Computed values

compound, space group, system, theory, root-mean-square displacement of Ge along one axis at 0 K by HSE06 [Å], root-mean-square displacement of Ge along one axis at 298 K by HSE06 [Å]
Sr2Ge, Fm-3m, element: Ge, harmonic phonons in HSE06 (as a correction to r2SCAN's), 0.0474, 0.1082